First-principles data

According to r2SCAN+rVV10, the (0001) surface of MoB2S4 [P-6m2, #187] has a surface energy of 0.17 J/m2.
According to Boltzmann equation in r2SCAN, PaCoGe [Pnma, #62] has a share of the lattice thermal conductivity that is tunnelling between modes at 300 K by the Boltzmann equation in r2SCAN of 4.00 %, a ratio of the best direction's lattice thermal conductivity to the worst's at 300 K by the Boltzmann equation in r2SCAN of 1.95, a lattice thermal conductivity in its worst direction at 300 K by the Boltzmann equation in r2SCAN of 2.37 W/(m K), a mean width of the phonons, as a share of their frequency, at 300 K by the Boltzmann equation in r2SCAN of 2.00 % and a mean lattice thermal conductivity at 300 K by the Boltzmann equation in r2SCAN of 3.54 W/(m K).
At the r2SCAN+U level, NaNiIO6 [P312, #149] shows a volume of 12.2 Å³/atom.
According to r2SCAN meta-GGA, the (103) surface of Mg2ZnO3 [Immm] has an ionization energy of 5.03 eV.